Calculated properties

Compound	Space group	Method	Remark	Computed binding energy of the exciton that the optical gap counts [eV]
B1 Ca3 N3	P4/mmm	the Wannier-Mott model (on r²SCAN's masses and permittivity)	by the Wannier-Mott model	0.14
Ag1 In1 S5 Zn3	P1	the Wannier-Mott model (on r²SCAN's masses and permittivity)	by the Wannier-Mott model	0.06
Ag2 Ge1 Hg1 S2 Te2	C2	the Wannier-Mott model (on r²SCAN's masses and permittivity)	by the Wannier-Mott model	0.01
LiZnSb (lithium zinc antimonide)	F-43m	the Wannier-Mott model (on r²SCAN's masses and permittivity)	by the Wannier-Mott model	0.00